crystal  space group  system  method  remark  result
palladium (Pd)  Fm-3m  Cᵢ defect, most stable site, C next to 6 Pd, C taken from diamond  PBEsol on rescaled r2SCAN geometries  the same calculation in r2SCAN missed its lab check on heats of solution; run without spin, though r2SCAN would give the crystal moments  solution energy (without zero-point energy) 0.36 eV
an extra Cu atom in amorphous Ni50Zr50  -  relaxed from the largest voids, mean over sites  PBEsol on r2SCAN geometries  not checked against measurements; a learned potential made the glass  solution energy (against bulk Cu) 0.17 eV; solution energy at the easiest hop's saddle (against bulk Cu) 0.87 eV
copper (Cu)  Fm-3m  Cᵢ defect, most stable site, C next to 6 Cu, C taken from CH4 with release of H2  r2SCAN+rVV10 on rescaled r2SCAN geometries  the same calculation in r2SCAN missed its lab check on heats of solution  solution energy (without zero-point energy) 3.88 eV; solution energy (with zero-point energy from r2SCAN) 3.32 eV
dimolybdenum nitride (Mo₂N)  I4₁/amd  Ru_Mo defect  PBEsol on r2SCAN geometries  not checked against measurements; the host's order may not be its lowest; the perfect host can distort, which makes this less sure; may not be converged with the cell's size  solution energy (against bulk Ru and bulk Mo) 0.81 eV
zirconium disilicide (ZrSi₂)  Cmcm  H bound to the Si vacancy, the lowest of the inequivalent Si sites, H next to 2 Zr and 2 Si, including the vacancy's formation, H taken from H2 gas, removed Si referred to the pure element  r2SCAN+rVV10 on rescaled r2SCAN geometries  not checked against measurements  solution energy (without zero-point energy) 0.91 eV; solution energy (with zero-point energy from r2SCAN) 0.93 eV
interstitial Mo atom in hydrogenated amorphous carbon (a-C:H) containing 36 at.% H  -  charge +2, Fermi level at mid-gap, mean over cells' lowest sites  PBEsol on r2SCAN geometries  not checked against measurements; the glass is a bond-switching model; charge or spin leaves the guest in some cells; this method may prefer other sites  solution energy (against bulk Mo) 5.37 eV; solution energy (against a free Mo atom) -1.75 eV
TiAlN2  I41/amd  Si on Al's site, an ordered alloy  RPBE on r2SCAN geometries  not checked against measurements  solution energy (against bulk Si and bulk Al) 2.24 eV
additional molybdenum atom in the amorphous GeO₂ matrix  -  charge +1, Fermi level at mid-gap, mean over cells' lowest sites  DD-PBE0 on r2SCAN geometries  not checked against measurements; a learned potential made the glass  solution energy (against a free Mo atom) -5.30 eV